Simulation summary

## Mg6BiSbN (F-43m), +3% biaxial strain in (001), no Poisson relaxation
r²SCAN results
average distance from each atom to its closest neighbor: 2.417 angstrom
shortest Sb nearest-neighbour distance: 3.209 angstrom
d_max from Sb to its first coordination shell: 3.255 angstrom

## Rb3ReO4 (Imm2), in the unit cell of Cs3ReO4
GGA-PBEsol results
average distance from each atom to its closest neighbor: 2.179 angstrom
average distance from the Rb site to its first coordination shell: 2.818 angstrom

## YScGa2N4 (R3m), in the unit cell of YScIn2N4
r²SCAN results
average distance from each atom to its closest neighbor: 2.267 angstrom
mean bond length between the Ga site and its 6 nearest neighbours: 2.303 angstrom

## Sc2Co3Ir3B4 (P6/mmm), under +1.12% shear between [1-100] and [0001]
r²SCAN results
average distance from each atom to its closest neighbor: 2.204 angstrom
shortest B nearest-neighbour distance: 2.016 angstrom
d_max from B to its first coordination shell: 2.199 angstrom

## CaAgSb (Pnma), +1.5% biaxial strain in (001), no Poisson relaxation
HSE06 results
average distance from each atom to its closest neighbor: 2.998 angstrom
shortest Sb nearest-neighbour distance: 2.887 angstrom
d_max from Sb to its first coordination shell: 3.336 angstrom

## Sc2CuAl3 (P3m1), in the unit cell of Sc2CuGa3
r²SCAN results
average distance from each atom to its closest neighbor: 2.590 angstrom
average distance from the Al site to its first coordination shell: 2.657 angstrom

## SrMg5P4 (P-3m1), under +0.75% shear between [11-20] and [0001]
HSE06 results
average distance from each atom to its closest neighbor: 2.636 angstrom
shortest P nearest-neighbour distance: 2.551 angstrom
d_max from P to its first coordination shell: 2.882 angstrom

## ScMn3Au12 (P4/mmm), in the unit cell of ScMn3Pd12
GGA-PBEsol results
average distance from each atom to its closest neighbor: 2.725 angstrom
mean bond length between the Au site and its 12 nearest neighbours: 2.741 angstrom

## C2H9N4O4As (Cc), on the lattice of C2H9N4O4P
HSE06+D3 results
average distance from each atom to its closest neighbor: 1.161 angstrom
mean bond length between the As site and its 4 nearest neighbours: 1.645 angstrom

## Sc2Cu6Ge (C2/m), +3% strain along [100], no Poisson relaxation
r²SCAN results
average distance from each atom to its closest neighbor: 2.469 angstrom
shortest Sc nearest-neighbour distance: 2.788 angstrom
d_max from Sc to its first coordination shell: 3.512 angstrom

## Heusler Co2MnGa (Fm-3m), -2.4% strain along [110], no Poisson relaxation
GGA-PBEsol results
average distance from each atom to its closest neighbor: 2.400 angstrom
shortest Ga nearest-neighbour distance: 2.401 angstrom
d_max from Ga to its first coordination shell: 2.438 angstrom

## Ag2BiGaS4 (I-42m), in the unit cell of Ag2InGaS4
r²SCAN results
average distance from each atom to its closest neighbor: 2.365 angstrom
mean bond length between the Bi site and its 4 nearest neighbours: 2.662 angstrom

## MoN (P63/mmc), +4.5% shear strain between [0001] and [11-20]
r²SCAN results
average distance from each atom to its closest neighbor: 2.116 angstrom
shortest N nearest-neighbour distance: 2.099 angstrom
d_max from N to its first coordination shell: 2.256 angstrom

## Sn2Pb2HgS5 (Cm), in the unit cell of Sn2Pb2HgSe5
GGA-PBEsol results
average distance from each atom to its closest neighbor: 2.721 angstrom
mean bond length between the S site and its 6 nearest neighbours: 3.016 angstrom

## K5PtCuO2 (P4/mmm), in the unit cell of K5PtAuO2
r²SCAN results
average distance from each atom to its closest neighbor: 2.554 angstrom
mean bond length between the Cu site and its 12 nearest neighbours: 3.746 angstrom

## NbZr2TiN2 (Amm2), in the unit cell of HfZr2TiN2
r²SCAN results
average distance from each atom to its closest neighbor: 2.180 angstrom
mean bond length between the Nb site and its 3 nearest neighbours: 2.225 angstrom

## beta-gallium selenide (P63/mmc), +2% strain along [11-20], no Poisson relaxation
HSE06+D3 results
average distance from each atom to its closest neighbor: 2.456 angstrom
shortest Se nearest-neighbour distance: 2.461 angstrom
d_max from Se to its first coordination shell: 2.474 angstrom

## CuAl3 (P63/mmc), in the unit cell of RhAl3
r²SCAN results
average distance from each atom to its closest neighbor: 2.488 angstrom
mean bond length between the Cu site and its 11 nearest neighbours: 2.657 angstrom

## NbTa5Mo6 (Immm), under +1.8% shear between [001] and [010]
r²SCAN results
average distance from each atom to its closest neighbor: 2.761 angstrom
shortest Mo nearest-neighbour distance: 2.758 angstrom
d_max from Mo to its first coordination shell: 2.818 angstrom

## TaAg (Pm-3m), on the lattice of TaRu
r²SCAN results
average distance from each atom to its closest neighbor: 2.736 angstrom
mean bond length between the Ag site and its 8 nearest neighbours: 2.736 angstrom

## TiSn2S2Te2Se2 (C2/m), -3% biaxial strain in the (100) plane, other dimensions held
r2SCAN+D3(BJ) results
average distance from each atom to its closest neighbor: 2.592 angstrom
shortest Se nearest-neighbour distance: 2.569 angstrom
d_max from Se to its first coordination shell: 2.678 angstrom

## Ag3In4Sn (P4mm), on the lattice of Ni3In4Sn
r²SCAN results
average distance from each atom to its closest neighbor: 2.856 angstrom
average distance from the Ag site to its first coordination shell: 2.895 angstrom

## rhombohedral perovskite LaCuO3, +2% strain along [11-20], no Poisson relaxation
r²SCAN results
average distance from each atom to its closest neighbor: 2.062 angstrom
shortest La nearest-neighbour distance: 2.467 angstrom

## In2Ga3P2Sb3 (R3m), in the unit cell of In2Al3P2Sb3
r²SCAN results
average distance from each atom to its closest neighbor: 2.572 angstrom
mean bond length between the Ga site and its 4 nearest neighbours: 2.597 angstrom

## OsReO6, sheet, +3.2% biaxial strain in its plane
r²SCAN results
average distance from each atom to its closest neighbor: 1.841 angstrom
thickness t measured between outermost atomic centres: 6.063 angstrom
shortest Re nearest-neighbour distance: 1.687 angstrom
d_max from Re to its first coordination shell: 2.118 angstrom

## A15 Cr3Rh (Pm-3n), +1% biaxial strain in the (001) plane, other dimensions held
r²SCAN results
average distance from each atom to its closest neighbor: 2.370 angstrom
shortest Rh nearest-neighbour distance: 2.577 angstrom
d_max from Rh to its first coordination shell: 2.590 angstrom

## In5SnSb2AsTe (P1), +3% biaxial strain in (001), no Poisson relaxation
r²SCAN results
average distance from each atom to its closest neighbor: 2.803 angstrom
shortest Sb nearest-neighbour distance: 2.882 angstrom
d_max from Sb to its first coordination shell: 2.932 angstrom

## GaAlPSb (P3m1), under +3.38% shear between [0001] and [11-20]
r²SCAN results
average distance from each atom to its closest neighbor: 2.449 angstrom
shortest Ga nearest-neighbour distance: 2.465 angstrom
d_max from Ga to its first coordination shell: 2.650 angstrom

## ordered Mg0.8Hg0.2Se (R-3m), in the unit cell of Mg4HgS5
r²SCAN results
average distance from each atom to its closest neighbor: 2.622 angstrom
mean bond length between the Se site and its 6 nearest neighbours: 2.637 angstrom

## Sb2SSe2 (Cc)
GGA-PBEsol results
average distance from each atom to its closest neighbor: 2.554 angstrom
lattice parameter a: 12.29 angstrom
b: 7.585 angstrom
angle β between the conventional lattice vectors a and c: 122.5 °
mean bond length between the Sb site and its 4 nearest neighbours: 2.722 angstrom

## HgCd3Se2Te2 (R3m), in the unit cell of HgZn3Se2Te2
r²SCAN results
average distance from each atom to its closest neighbor: 2.570 angstrom
mean bond length between the Cd site and its 4 nearest neighbours: 2.599 angstrom

## CoIn4Cu5 (P3m1), in the unit cell of CoAg4Cu5
r²SCAN results
average distance from each atom to its closest neighbor: 2.556 angstrom
mean bond length between the In site and its 12 nearest neighbours: 2.854 angstrom